ordered NbAs0.5P0.5 (Pc, No. 7), pressurized to 3 GPa
functional: DFT-PBEsol
calculated band gap: 0.00 eV

GeSSe, sheet
functional: HSEsol
remark: doubtful: the step to a band edge, which was taken from another method's bands, may not hold here
calculated band gap: 0.63 eV

iron(II) sulfide, ultrathin sheet
functional: DFT-HSE06
calculated band gap: 0.00 eV

HgMgSeTe (Pmm2)
functional: DFT (LDA)
calculated band gap: 0.47 eV

CaMnF4 (I4/mcm, No. 140), ε_biax = +2.4% in the (001) plane
functional: DFT-PBE
calculated band gap: 2.11 eV

Ta5VN6 (P-6, No. 174), uniaxial strain ∥ [1-100]: +1%, transverse dimensions constant
functional: DFT-PBEsol
calculated band gap: 0.00 eV

ordered ZnS0.5Te0.5 (P3m1, No. 156)
functional: r2SCAN0
calculated band gap: 2.25 eV
lab value: ZnS0.5Te0.5 (alloy): band gap = 2.36 eV

GeSi11 (C2, No. 5)
functional: DFT (LDA)
calculated band gap: 0.44 eV